crystal; theory; energy change from the start [eV]
Si: silicon with 3 C, 1 O and 1 H added, in charge state −1, structure 7e0282; DFT (r2SCAN); -3.33